First-principles data

- amorphous HfO2 surface with OH at an areal density of 6.7 nm⁻², Hf atom (bonded to 4 N, and to O of the surface) of intact adsorbed Hf(NMe2)4, coverage = 0.84/nm2: HSE06 ΔSCF on r2SCAN+rVV10 geometries (remark: not checked against measurements; one small patch, and a learned potential made the glass; at best metastable, as a reacted form is lower; a bond of the surface opens; less sure for a transition metal in a compound) Hf 4f7/2 core-level shift referenced to Hf bound to 4 N in gaseous TDMAH -0.07 eV